Simulation summary

a-InGaZnO4, O atom (bonded to 2 In and 1 Ga; 2.73 Å from the defect) at interstitial H (charge -1; as H on metal; nearest metals In at 1.8 Å, Zn at 2.0 Å, In at 2.2 Å, In at 2.7 Å and Zn at 2.8 Å) | HSE06 on r2SCAN geometries (remark: such values missed their lab check; a learned potential made the glass; usually not the lowest form at this charge) | quadrupole coupling C_Q of ¹⁷O 5.59 MHz